Simulation summary

[PBEsol] hydroxylated (101) face of α-cristobalite SiO₂ with 4.9 OH nm⁻² present as single silanols, band of the Si-O stretch of OH bonded to Si (mixed with the bend of OH bonded to Si; motion of the slab's own bonds; the lower in wavenumber of 2 such; one mode per cell) at the reacting site after the step Hf-O-H* + SiMe3(NMe2) → Hf-O-SiMe3* + HNMe2 (earlier: HfCl4 binds at O-H and loses Cl as HCl, then H2O replaces the grafted group's Cl with OH, releasing HCl (three times)), A_cell = 1.6 nm² (remark: not checked against measurements; another conformer than in r2SCAN+rVV10; a dipole slope is far from the other methods'; the product may have lower forms; rough, from few k-points): I_IR per cell (in-plane, x + y) = 150 km/mol